First-principles data

With PBE, we obtain for CoCu3 (Pm-3m) a bulk modulus of 148 GPa.